Calculated properties

Within GGA-PBEsol, Zn8Se7Te in R3m (+1.5% axial strain in the [0001] direction) (remark: doubtful: the gap is so narrow that the bands may be inverted) is found to have a conduction-band effective mass of 0.08 m0. Within GLLB-SC, Na2HgO2 in I4/mmm (+2.4% biaxial strain in the (001) plane) is found to have a conduction-band effective mass of 0.75 m0. Within GGA-PBEsol, Cd2WMoO8 in P2 (-1.2% axial strain in the [001] direction) (remark: doubtful: the k-points may have missed a band edge, or a crossing of bands) is found to have a conduction-band effective mass of 1.66 m0. Within GGA-PBE, Cd5S2Se2Te in I-4m2 is found to have a conduction-band effective mass of 0.06 m0.